First-principles data

Calculations on Cu2HgI4 [P-42m] with r2SCAN and r2SCAN+rVV10 yield a static dielectric constant of 9.6.
Calculations on melilite-type Ba2MnSi2O7 with r2SCAN+U (remark: without LO-TO splitting) yield a highest zone-center phonon frequency of 989 cm-1.
With DFT (r2SCAN), we obtain for BaSrBiSbO6 [P-1] (remark: without LO-TO splitting) a highest zone-center phonon frequency of 675 cm-1.
With DFT (r2SCAN), we obtain for strontianite (SrCO3) [Pnma] a mean on site force constant (Sr) of 112 N/m, a mean on site force constant (C) of 900 N/m and a mean on site force constant (O) of 381 N/m.
Calculations on CaMg2CrN4 [Pmn21] with DFT (r2SCAN) yield a highest phonon frequency of 907 cm-1, a highest longitudinal phonon frequency at gamma of 907 cm-1, a mean phonon frequency of 417 cm-1, a Debye temperature of the mean phonon frequency of 800 K, a widest phonon gap of 87 cm-1 and a zero point energy of 77.5 meV/atom.
Calculations on Sc2Se3 [Fddd] with r2SCAN + SOC (remark: The undoped crystal's own electrons and holes change the coefficient by 10 μV/K or more up to 10¹⁸ per cm³ at 900 K, and the second set's often at heavier doping and lower temperature too. Those values hang on the gap, and on giving electrons and holes the same relaxation time. r2SCAN usually makes a gap too narrow. HSE06 gives these bands a gap of 1.30 eV) yield a undoped carriers of each sign (600 K) of 2.1e+16 per cm³ and a undoped carriers of each sign (900 K) of 6.1e+17 per cm³.
With DFT (r2SCAN), we obtain for ordered Mg0.125Zn0.875O [P3m1] a highest polar longitudinal frequency of 604 cm-1.
With r2SCAN + SOC, we obtain for electrons in LaY2N3 [C2/m] (remark: The undoped crystal's own electrons and holes change the coefficient by 10 μV/K or more up to 10¹⁸ per cm³ at 600 K and up to 10¹⁹ at 900 K, and the second set's often at heavier doping and lower temperature too. Those values hang on the gap, and on giving electrons and holes the same relaxation time. r2SCAN usually makes a gap too narrow. HSE06 gives these bands a gap of 1.04 eV) a Seebeck coefficient at 600 K (doping 1e+18 per cm³) of -487 μV/K, a Seebeck coefficient at 600 K (doping 1e+19 per cm³) of -339 μV/K, a Seebeck coefficient at 600 K (doping 1e+20 per cm³) of -159 μV/K and a Seebeck coefficient at 600 K (doping 1e+21 per cm³) of -46 μV/K.
With r2SCAN+rVV10 and r2SCAN, we obtain for Mg2SiSe4 [I-42m] a largest longitudinal e of 0.25 C/m², a largest longitudinal d of 7.5 pC/N, a largest shear d of 22.8 pC/N, a size of hydrostatic d of 0.0 pC/N, a largest longitudinal g of 114 mV m/N and a largest thickness coupling k2 of 1.7 %.
Calculations on Cu2Al2TeSe3 [C2] with DFT (r2SCAN) yield a largest shear thickness coupling k2 of 0.0 %, a largest clamped film e31f of 0.05 C/m² and a largest harvesting figure of 0 GPa.
Calculations on MnRhSe2 [Pmm2] (at 300 K) with r2SCAN+rVV10 yield a median speed (heat carriers along the best direction) of 1.5 km/s and a median lifetime (heat carriers along the best direction) of 13 ps.
Calculations on holes in Mg4Se3S [Pm-3m] with r2SCAN + SOC yield a Seebeck coefficient at 600 K (doping 1e+18 per cm³) of 680 μV/K, a Seebeck coefficient at 600 K (doping 1e+19 per cm³) of 483 μV/K, a Seebeck coefficient at 600 K (doping 1e+20 per cm³) of 290 μV/K and a Seebeck coefficient at 600 K (doping 1e+21 per cm³) of 132 μV/K.
With HSE06 + SOC, we obtain for electrons in C5A3 (Ca5Al6O14) a Seebeck coefficient at 900 K (doping 1e+18 per cm³) of -531 μV/K, a Seebeck coefficient at 900 K (doping 1e+19 per cm³) of -335 μV/K and a Seebeck coefficient at 900 K (doping 1e+20 per cm³) of -154 μV/K.
Calculations on Ba2MgAsP [Cmc21] with r2SCAN+rVV10 and r2SCAN yield a strongest infrared line of 282 cm-1, a strongest infrared line's intensity of 477 km/mol, a total infrared intensity of 2058 km/mol and a highest polar longitudinal frequency of 319 cm-1.
Calculations on Gd4Si3S12 [R3c] with DFT (r2SCAN) yield a mean on site force constant (Gd) of 109 N/m, a mean on site force constant (Si) of 306 N/m and a mean on site force constant (S) of 147 N/m.
With r2SCAN+rVV10, we obtain for ordered BaTe0.8Se0.2 [Immm] (absolute temperature 300 K) a lattice thermal conductivity (a) of 4.7 W/(m K), a lattice thermal conductivity (b) of 5.0 W/(m K) and a lattice thermal conductivity (c) of 3.7 W/(m K).
Calculations on holes in Mg3BN3 [P4/mmm] with HSE06 + SOC yield a Seebeck coefficient at 600 K (doping 1e+18 per cm³) of 768 μV/K, a Seebeck coefficient at 600 K (doping 1e+19 per cm³) of 570 μV/K, a Seebeck coefficient at 600 K (doping 1e+20 per cm³) of 372 μV/K and a Seebeck coefficient at 600 K (doping 1e+21 per cm³) of 178 μV/K.
With DFT (r2SCAN), we obtain for Y2Be2SiO7 [P-421m] a mean on site force constant (Y) of 229 N/m, a mean on site force constant (Be) of 279 N/m, a mean on site force constant (Si) of 752 N/m and a mean on site force constant (O) of 287 N/m.
With r2SCAN+U, we obtain for CuCo2(PO4)2 [P-1] a rms displacement along one axis at 298 K (Cu) of 0.082 Å, a rms displacement along one axis at 298 K (Co) of 0.082 Å, a rms displacement along one axis at 298 K (P) of 0.069 Å and a rms displacement along one axis at 298 K (O) of 0.089 Å.
Calculations on Hg2GeSiP4 [I-4] with r2SCAN + SOC (remark: The undoped crystal's own electrons and holes change the coefficient by 10 μV/K or more up to 10¹⁸ per cm³ at 900 K, and the second set's often at heavier doping and lower temperature too. Those values hang on the gap, and on giving electrons and holes the same relaxation time. r2SCAN usually makes a gap too narrow. HSE06 gives these bands a gap of 1.43 eV) yield a undoped conductivity over relaxation time (600 K) of 0.00023 ×10¹⁸ per Ω m s and a undoped conductivity over relaxation time (900 K) of 0.013 ×10¹⁸ per Ω m s.
Calculations on SnVO2 [C2/m] with r2SCAN+U yield a mean on site force constant (Sn) of 98 N/m, a mean on site force constant (V) of 257 N/m and a mean on site force constant (O) of 161 N/m.
Calculations on the Ni 2p core level of NiPdGe [P4/nmm] (reference: NiAl, in space group 221) with DFT (r2SCAN) yield a binding energy from the Fermi level of 852.88 eV, a binding energy shift of 0.08 eV, an initial state part of the shift of 0.10 eV and a screening part of the shift of -0.02 eV.
With DFT (r2SCAN), we obtain for Sr3FeN3 [P63/m] (absolute temperature 300 K) a cubic forces at classical thermal displacements percent of harmonic of 20, a four phonon percent of heat carrying phonons scattering of 6 and a tunnelling percent of conductivity of 4.
With DFT (r2SCAN), we obtain for Rb2Li14Pb3O14 [Immm] a highest phonon frequency of 714 cm-1, a highest longitudinal phonon frequency at gamma of 699 cm-1, a mean phonon frequency of 362 cm-1, a Debye temperature of the mean phonon frequency of 694 K, a widest phonon gap of 9 cm-1 and a zero point energy of 67.3 meV/atom.